DFT results

edgarbaileyite (Hg6Si2O7), 2D sheet, 2 layers by HSEsol => ionization potential 6.5 eV
HfO2 (P42/nmc), (100) surface, 10.8 Å film by HSE06@PBE => ionization potential 7.1 eV
YScN2(110) slab (P4/mmm, no. 123), 4.7 Å film by AM05 => ionization potential 2.5 eV
GeSe, Te substituting for Se in a sheet, 1 in 18 by DFT-HSE06 => ionization potential 4.8 eV
diamond-cubic Ge (Fd-3m), (110) surface, 6.0 Å film, hydrogen-capped by rSCAN => ionization potential 4.8 eV
MgAl2H8 (P-3m1, no. 164), 2D sheet, 3 layers by HSEsol => ionization potential 8.5 eV
hexagonal Gd2O3(0001) slab (P-3m1, no. 164), 11.7 Å film by DFT-PBEsol => ionization potential 5.9 eV
KI(001) slab (Fm-3m, no. 225), 14.4 Å film by HSE06@PBE => ionization potential 6.4 eV; vs observed: KI (Fm-3m): ionisation energy 7.3 eV (photoemission threshold)
ordered Al0.5In0.5CuO2(11-20) slab (P-3m1, no. 164), 4.7 Å film by DFT-r2SCAN => ionization potential 4.5 eV
ZrO2 (P42/nmc), (100) surface, 7.2 Å film by HSE06@PBE => ionization potential 7.1 eV
Cd2PCl (P3m1), (11-20) surface, 4.3 Å film by DFT-r2SCAN => ionization potential 5.8 eV
ordered Hg0.5Zn0.5Te(11-20) slab (P3m1, no. 156), 4.5 Å film by DFT-PBE => ionization potential 5.5 eV
α-CdSO4 (Pmn21), (100) surface, 13.2 Å film by r²SCAN+D3(BJ) => ionization potential 8.0 eV
As2Se2S, 2D sheet by DFT-PBE => ionization potential 5.6 eV
MgZnO2 (R-3m), (10-10) surface, 5.2 Å film by HSE06@PBE => ionization potential 5.4 eV
γ-SnF2(001) slab, 8.2 Å film by DFT-PBEsol => ionization potential 5.8 eV
In2Te5, 2D sheet by WC => ionization potential 4.9 eV
YAlInN3(11-20) slab (P3m1, no. 156), 6.5 Å film by r²SCAN0 => ionization potential 4.7 eV
tetradymite-type Sb2SeTe2, 2D sheet, 3 layers by DFT-r2SCAN => ionization potential 4.7 eV
Ga3As2Sb(010) slab (Imm2, no. 44), 6.3 Å film by PBE+D3(BJ) => ionization potential 4.6 eV
LuInAsCl, neutral Cl vacancy in a sheet, 36-atom cell by DFT-PBEsol (remark: doubtful) => ionization potential 3.7 eV
ordered Ga0.5Al0.5As0.5Sb0.5(11-20) slab (P3m1, no. 156), 6.3 Å film by DFT-PBE => ionization potential 5.1 eV
Ga6Te3Se2S, 2D sheet by DFT (LDA) (remark: doubtful) => ionization potential 5.4 eV
Ta2O5 (Pmmn), (010) surface, 13.0 Å film by DFT (LDA) => ionization potential 5.8 eV